Simulation summary

According to r2SCAN meta-GGA, a (110)-oriented surface of orthorhombic LaNi₂Cu₂Al in Cmmm (without spin polarization) has an E_surf of 1.35 J m-2.
At the r2SCAN meta-GGA level, a (102)-oriented surface of tetragonal TiVCu in P4/nmm shows an E_surf of 2.27 J m-2.